Computed values

According to HSE06, CuGa2AsS2 [I-4m2] has a computed band gap Eg of 1.1 eV.